Formula, Space group, System, Theory, Remark, Result
TlGaPAs, Pmm2, -1% uniaxial strain along [001], PBEsol, -, strain-induced change in total energy 0.450 meV/atom; axial stress under uniaxial loading (tensile positive) -0.579 GPa
SnSiO4, Cmmm, +0.8% uniaxial strain along [100], CHGNet 0.3.0 (machine-learned potential), -, strain-induced change in total energy 0.680 meV/atom; axial stress under uniaxial loading (tensile positive) 2.735 GPa
tetragonal ZrO₂, -, +3% shear strain between [001] and [100], PBE, -, strain-induced change in total energy 0.368 meV/atom; shear stress τ 0.343 GPa
ordered W₀.₅Mo₀.₅N, P3̄m1, +3% biaxial strain in the (11-20) plane, r2SCAN, doubtful, strain-induced change in total energy 40.44 meV/atom
GeSiN2O, P21, +1.5% biaxial strain in the (100) plane, SevenNet-0 (machine-learned potential), -, strain-induced change in total energy 3.852 meV/atom; average in-plane stress (σxx + σyy)/2 (tensile > 0) 3.088 GPa
ordered Ge₀.₈₇₅Si₀.₁₂₅, C2/m, -0.5% biaxial strain in the (001) plane, GFN1-xTB (tight binding), -, strain-induced change in total energy 0.505 meV/atom; average in-plane stress (σxx + σyy)/2 (tensile > 0) -0.669 GPa
ordered CdSe₀.₆Te₀.₄, Imm2, +2.25% shear strain between [100] and [001], bond-order (force field), -, strain-induced change in total energy 1.113 meV/atom; shear stress τ 0.537 GPa
ordered Ge₀.₅Si₀.₅O₂, P2₁, +0.5% uniaxial strain along [100], PBEsol, -, strain-induced change in total energy 0.023 meV/atom; axial stress under uniaxial loading (tensile positive) 0.238 GPa
stannite Cu₂ZnSnSe₄, -, "-3% uniaxial strain along [001], other dimensions held", PBEsol, -, strain-induced change in total energy 6.014 meV/atom; axial stress under uniaxial loading (tensile positive) -2.718 GPa
NbPBr, P6̄m2, "+1.5% biaxial strain in the (0001) plane, other dimensions held", PBE+D3(BJ), -, strain-induced change in total energy 2.804 meV/atom; average in-plane stress (σxx + σyy)/2 (tensile > 0) 1.719 GPa
ordered Pt₂Ge₀.₂₅Si₀.₇₅, P2/m, +0.5% biaxial strain in the (001) plane, PET-OMAD-S (machine-learned potential), -, strain-induced change in total energy 0.680 meV/atom; average in-plane stress (σxx + σyy)/2 (tensile > 0) 1.377 GPa
Fe₂PtNi₉, Cmmm, -0.8% uniaxial strain along [100], PET-OMat-S (machine-learned potential), -, strain-induced change in total energy 0.572 meV/atom; axial stress under uniaxial loading (tensile positive) -2.044 GPa